Compound & Space group & Case & Functional & Remark & Result \\
\hline
Zr₂O & P-3m1, #164 & (0001) surface & r2SCAN meta-GGA & - & WF 4.01 eV \\
FeSi-type RuGe & - & temperature: 300 & HSE06 hybrid DFT & - & largest principal value of the lattice thermal conductivity tensor at 300 K (HSE06, phonon BTE) 11.69 W/mK; Tr(κ_L)/3 of the isotope-pure crystal at 300 K from the phonon Boltzmann equation with HSE06 12.41 W/mK; relative contribution of four-phonon processes to the scattering of heat-carrying modes at 300 K, from the Boltzmann transport equation with HSE06 3.4 %; HSE06 BTE mean free path Λ_50 at 50% thermal conductivity accumulation at 300 K 40.7 nm; aa component of the lattice thermal conductivity tensor at 300 K (phonon Boltzmann equation, DFT-HSE06) 11.69 W/mK; κ_lat along the b axis at 300 K from the phonon Boltzmann equation in HSE06 11.69 W/mK \\
Mg₃In₂S₆ & R3, #146 & - & GGA-PBEsol & - & rigidity modulus 15 GPa; modulus of elasticity 40 GPa \\
Sc7Al3 & Immm & wavelength: 800, thickness: 10 & GGA-PBEsol & - & minimum plasma frequency over polarization directions 1.62 eV; ratio of the second-largest to the largest principal plasma energy 0.79; reflectance R at λ = 800 nm 62 %; localised surface plasmon Q factor (−ε_1/ε_2) for 800 nm light 0.321; lightness in CIE L*a*b* colour space 76; a* 3 \\
Ag7Al3 & C2/m & - & r2SCAN meta-GGA & - & V/N 16.5 Å³/atom \\
Y₂ZrO₅ & Cmcm, #63 & temperature: 300 & r2SCAN meta-GGA & - & lattice thermal conductivity κ_L in the c direction at 300 K from the phonon BTE with the r2SCAN functional 13.51 W/mK \\
K₂SnTe₂ & Cmc2₁, #36 & - & an optimally tuned hybrid (PBE-based) & - & tuned short-range Hartree–Fock exchange fraction 36.6 %; quadratic spread of the Wannier function used to tune the functional 3.03 Å² \\
Ag2In2Te3Se & C2 & - & strained cells' levels (r2SCAN, without spin-orbit coupling) & - & deformation potential Ξ of the conduction band 4.9 eV \\
TmBiO3 & R3c & - & PBE0 & - & ρ_calc 9.02 g cm⁻³; formation energy ΔE_cp relative to the most competing phases 41 meV/atom \\
Ni₂Pd₃ & C2/c, #15 & (13-1) surface & r2SCAN meta-GGA & - & WF 4.68 eV \\
Hf₃ZrO & C2/m, #12 & - & r2SCAN meta-GGA & - & α²F-weighted log-average phonon energy from r2SCAN 14.9 meV; electron–phonon coupling constant times mean square phonon energy 122 meV² \\
Sr7Pd5 & C2/m & - & r2SCAN meta-GGA & - & computed band gap 0.00 eV \\
KAlSb₄ & Pnma, #62 & - & r2SCAN+rVV10 & - & lattice thermal conductivity along the a axis at 300 K from the Boltzmann transport equation with r2SCAN 0.81 W/mK; r2SCAN lattice thermal conductivity κ_L in the b direction at 300 K from the phonon Boltzmann equation 3.30 W/mK; lattice thermal conductivity κ_L in the c direction at 300 K from the phonon BTE with the r2SCAN functional 0.79 W/mK; r2SCAN BTE mean free path Λ_50 at 50% thermal conductivity accumulation at 300 K 16.9 nm; isotopically pure average lattice thermal conductivity at 300 K (r2SCAN, BTE) 1.66 W/mK; τ_4ph⁻¹/τ_tot⁻¹ for heat-carrying modes (r2SCAN-BTE, T = 300 K) 12.1 % \\
BaSi6N8 & Imm2 & (110) surface & r2SCAN+rVV10 & - & surface energy per unit area 2.07 J/m² \\
NaLuTi2O6 & Pmn21 & - & r2SCAN meta-GGA & - & phonon thermal conductivity κ_ph in the direction where it is highest, from the Boltzmann equation with r2SCAN at 300 K 3.81 W/mK; lattice thermal conductivity enhancement on isotopic purification at 300 K (r2SCAN) 0.46 % \\
hexagonal ErInO₃ & - & - & HSE06 hybrid DFT & 4f levels left out & computed smallest valence-to-conduction band separation at the same k-point 3.79 eV \\
Sc₃Co₂Si₃ & Cmcm, #63 & - & r2SCAN meta-GGA & - & rigidity modulus 86 GPa; modulus of elasticity 211 GPa \\
SiPN₃ & P2₁, #4 & - & r2SCAN with independent particles and HSE06's gap, where absorption reaches 1 per μm & by direct transitions alone, 0.12 eV above the indirect gap & photon energy at which the absorption coefficient reaches 1 μm⁻¹ 5.90 eV \\
Ca2Al2O5 & Ima2 & - & Boltzmann equation in r2SCAN & - & relative coherence contribution to the lattice thermal conductivity at 600 K (BTE, r2SCAN) 36.62 %; ratio of largest to smallest principal lattice thermal conductivity at 600 K from the phonon Boltzmann equation at the r²SCAN level 1.19; lattice thermal conductivity along the least conductive direction at 600 K (BTE, r2SCAN) 2.97 W/mK; r2SCAN Boltzmann-equation mean phonon linewidth relative to frequency at 600 K 7.48 %; Tr(κ_L)/3 (r2SCAN, T = 600 K) 3.24 W/mK \\
Ca₃Ga₄ & Immm, #71 & - & r2SCAN meta-GGA & - & formation energy from the elements -0.56 eV/atom \\
NaZn2InTe4 & I-42m & - & r2SCAN+rVV10 & - & V/N 32.4 Å³/atom \\
Ca₂AuZn₂P₃ & P6₃/mmc, #194 & - & r2SCAN meta-GGA & - & bulk elastic modulus 76 GPa \\
Sr₃Zn₂Ga₃ & Cmcm, #63 & - & r2SCAN meta-GGA & - & bulk elastic modulus 33 GPa \\
monoclinic V₂O₃ & - & - & HSE06, on the structure from r2SCAN+U, of the electrons alone, at long wavelengths & - & optical index n 2.387; birefringence Δn 0.139 \\